Computed values

V2O3(SeO4)2 (C2/c), evaluated at temperature T = 600 K by r2SCAN -> lattice thermal conductivity along the a axis 2.1 W/(m K), κ_L,b 1.4 W/(m K), lattice part of the thermal conductivity along c 1.6 W/(m K)
TiAuGa (F-43m) by r2SCAN (remark: without LO-TO splitting) -> highest-frequency Γ mode without LO–TO splitting 229 1/cm
TlGeS2 (Pnma) by r²SCAN and r²SCAN+rVV10 -> electronic contribution to the dielectric constant 7.16, ionic contribution to the dielectric constant 20.7, refraction index 2.68, optical birefringence 0.068, optical reflectivity at photon energies below E_g 0.208, α_e 16.3 Å³ per formula unit
Zr4GaC3 (P6_3/mmc) by r2SCAN -> mean atomic volume 15.1 Å^3/atom
Ca2AgF6 (P-1) by r2SCAN -> root-mean-square displacement of fluorine atoms along a at 298 K 0.110 Å, root-mean-square displacement of fluorine atoms along b at 298 K 0.109 Å, √⟨u_c²⟩ of F at 298 K 0.102 Å
Ag2Cu2TeO6 (C2/m), at 300 K by r2SCAN -> heat-carrier mean free path (median) 16 nm, median group velocity v_g of the heat carriers 2.6 km s⁻¹, median lifetime of heat-carrying phonons 5.3 ps
Ba2SiS4 (P2_1/m), n-type carriers by HSE06+SOC -> maximum power factor divided by relaxation time at room temperature 8.2 ×10¹⁰ W/(m K² s), maximum power factor divided by relaxation time at 600 K 22 ×10¹⁰ W/(m K² s), maximum power factor divided by relaxation time at 900 K 35 ×10¹⁰ W/(m K² s)
Sr2Sb2O2Te3 (C2/m) by r²SCAN and r²SCAN+rVV10 -> static dielectric constant κ 79.0
Sr3P4 (Fdd2) by r²SCAN+rVV10 and r²SCAN -> Raman shift of the strongest line 319 1/cm, percentage of the total Raman spectral area in the strongest line 21, Raman efficiency of the strongest peak 3400 ×10⁻⁹ per cm per sr, total Raman efficiency S_tot 16000 ×10⁻⁹ per cm per sr, average electronic dielectric constant 8.33
Zn2SnO4 (P4_122) by r2SCAN -> thermal pressure coefficient along the a axis at room temperature 3.4 MPa/K, thermal pressure coefficient along the b axis at room temperature 3.4 MPa/K, temperature derivative of thermal pressure in the c direction at room temperature 3.4 MPa/K
NiCuAuZn (Pmmm) by r2SCAN -> phonon energy at which the cumulative resistivity at 77 K reaches 50% of its total 12 meV
FeRh2Se4 (C2/m), evaluated at temperature T = 300 K by r2SCAN -> cubic anharmonic force as a percentage of the harmonic force at classical thermal displacements 19, four-phonon percentage of the total scattering rate of heat-carrying phonons 9, coherences' conductivity κ_C as a percentage of total lattice thermal conductivity 6
Sr(IO3)2·H2O (C2/c), p-type transport by r²SCAN+SOC -> thermoelectric power at 600 K and a carrier density of 1e+18 cm⁻³ 736 uV/K, thermoelectric power at 600 K and a carrier density of 1e+19 cm⁻³ 538 uV/K, thermoelectric power at 600 K and a carrier density of 1e+20 cm⁻³ 340 uV/K, thermoelectric power at 600 K and a carrier density of 1e+21 cm⁻³ 147 uV/K
BaSe3 (P-421m) by r²SCAN+rVV10 and r²SCAN (remark: signs depend on the cell's orientation) -> piezoelectric charge constant (d14) -6.2 pC/N, piezoelectric charge constant (d36) -7.1 pC/N
NdZnSbO (P4/nmm) by r2SCAN -> vibrational Helmholtz free energy at 50 K 33 meV per atom, vibrational Helmholtz free energy at 100 K 28 meV per atom, vibrational Helmholtz free energy at 200 K 7 meV per atom, vibrational Helmholtz free energy at 298 K -24 meV per atom, vibrational Helmholtz free energy at 600 K -162 meV per atom, vibrational Helmholtz free energy at 1000 K -404 meV per atom
YAl3N4 (Cm) by r2SCAN (remark: signs depend on the cell's orientation) -> d32 (SHG) 11.1 pm/V, d13 (SHG) 3.40 pm/V, d31 (SHG) -3.21 pm/V, d12 (SHG) 1.79 pm/V, d33 (SHG) 0.19 pm/V, d11 (SHG) 0.00 pm/V
Ga3BN4 (Cm) by r2SCAN -> modulus of volume elasticity 217 GPa
Zn2GaCr3Te8 (R-3m) by r²SCAN+rVV10 -> Zn RMS displacement per axis at 0 K 0.048 Å, Ga RMS displacement per axis at 0 K 0.050 Å, Cr RMS displacement per axis at 0 K 0.043 Å, Te RMS displacement per axis at 0 K 0.037 Å
AgVF6 (C2/m), p-type transport by r²SCAN+SOC (remark: The undoped crystal's own electrons and holes change the coefficient by 10 μV/K or more up to 10¹⁹ per cm³ at 900 K, and the second set's often at heavier doping and lower temperature too. Those values hang on the gap, and on giving electrons and holes the same relaxation time. r2SCAN usually makes a gap too narrow. HSE06 gives these bands a gap of 2.10 eV) -> maximum power factor divided by relaxation time at room temperature 17 ×10¹⁰ W/(m K² s), maximum power factor divided by relaxation time at 600 K 28 ×10¹⁰ W/(m K² s), maximum power factor divided by relaxation time at 900 K 29 ×10¹⁰ W/(m K² s)
ZnO (R3m) by r2SCAN -> spontaneous polarisation 87.2 μC/cm², barrier height for polarisation switching, upper bound 179 meV per atom, polar double-well depth (upper bound) 54.5 meV per atom, ideal polarisation reversal field (upper limit) 131 MV/cm, energy of the nonpolar reference structure relative to the polar phase 54.5 meV per atom
Mg8ZnN6 (P63/mcm) by r2SCAN -> Raman shift of the strongest line 605 1/cm, percentage of the total Raman spectral area in the strongest line 19, Raman efficiency of the strongest peak 71 ×10⁻⁹ per cm per sr, total Raman efficiency S_tot 370 ×10⁻⁹ per cm per sr, average electronic dielectric constant 5.18
LiPN2 (I-42d), evaluated at temperature T = 600 K by r2SCAN -> cubic anharmonic force as a percentage of the harmonic force at classical thermal displacements 18, four-phonon percentage of the total scattering rate of heat-carrying phonons 9, coherences' conductivity κ_C as a percentage of total lattice thermal conductivity 3
Ba3Cu2Sc2O5S2 (I4/mmm), n-type carriers by HSE06+SOC -> largest ratio of power factor to scattering time at room temperature with a thermopower of at least 100 μV/K in magnitude 3.2 ×10¹⁰ W/(m K² s), largest ratio of power factor to scattering time at 600 K with a thermopower of at least 100 μV/K in magnitude 7.2 ×10¹⁰ W/(m K² s)
PtGaO4 (I4_1md), evaluated at temperature T = 600 K by r2SCAN -> phonon frequency below which 50% of the heat is carried for a grain size of 100 nm 105 1/cm, phonon frequency below which 90% of the heat is carried for a grain size of 100 nm 205 1/cm
SnTe (Pnma) by r²SCAN+SOC (remark: The undoped crystal's own electrons and holes change the coefficient by 10 μV/K or more up to 10¹⁸ per cm³ at 300 K, up to 10¹⁹ at 600 K and up to 10²⁰ at 900 K, and the second set's often at heavier doping and lower temperature too. Those values, of which some even have their sign reversed, hang on the gap, and on giving electrons and holes the same relaxation time. r2SCAN usually makes a gap too narrow. HSE06 gives these bands a gap of 0.37 eV) -> undoped electrical conductivity over relaxation time along the c axis at room temperature 0.024 ×10¹⁸ per Ω m s, undoped electrical conductivity over relaxation time along the c axis at 600 K 0.49 ×10¹⁸ per Ω m s, undoped electrical conductivity over relaxation time along the c axis at 900 K 1.6 ×10¹⁸ per Ω m s
K2NaInP2 (Ibam), p-type transport by r²SCAN+SOC -> thermoelectric power at room temperature and a carrier density of 1e+18 cm⁻³ 593 uV/K, thermoelectric power at room temperature and a carrier density of 1e+19 cm⁻³ 395 uV/K, thermoelectric power at room temperature and a carrier density of 1e+20 cm⁻³ 201 uV/K, thermoelectric power at room temperature and a carrier density of 1e+21 cm⁻³ 66 uV/K
Hg2Cd3SeS4 (I-4m2), n-type carriers by r²SCAN+SOC (remark: The undoped crystal's own electrons and holes change the coefficient by 10 μV/K or more up to 10¹⁸ per cm³ at 900 K, and the second set's often at heavier doping and lower temperature too. Those values hang on the gap, and on giving electrons and holes the same relaxation time. r2SCAN usually makes a gap too narrow. HSE06 gives these bands a gap of 0.99 eV) -> thermoelectric power at room temperature and a carrier density of 1e+18 cm⁻³ -188 uV/K, thermoelectric power at room temperature and a carrier density of 1e+19 cm⁻³ -63 uV/K
CaGa2Al2 (I4/mmm) by r2SCAN -> mean force-constant self-term for Ca 50 N/m, mean force-constant self-term for Ga 114 N/m, mean force-constant self-term for Al 94 N/m
NdMnSbO (P4/nmm), evaluated at temperature T = 300 K by r2SCAN -> lattice thermal conductivity along the a axis 7.7 W/(m K), κ_L,b 7.7 W/(m K), lattice part of the thermal conductivity along c 3.1 W/(m K)
Ho2O2(SO4) (C2/c), electrons by HSE06 -> thermoelectric power at room temperature and a carrier density of 1e+18 cm⁻³ -508 uV/K, thermoelectric power at room temperature and a carrier density of 1e+19 cm⁻³ -312 uV/K, thermoelectric power at room temperature and a carrier density of 1e+20 cm⁻³ -136 uV/K, thermoelectric power at room temperature and a carrier density of 1e+21 cm⁻³ -36 uV/K
krausite (KFe(SO4)2·H2O) by r²SCAN+U -> d_NN(H–O) 0.98 Å, d_NN(S–O) 1.45 Å, d_NN(Fe–O) 1.97 Å, d_NN(K–O) 2.79 Å
V2O5 (Pnma), evaluated at temperature T = 300 K by r²SCAN+rVV10 -> heat-carrier mean free path (median) 8.9 nm, median group velocity v_g of the heat carriers 2.7 km s⁻¹, median lifetime of heat-carrying phonons 3.6 ps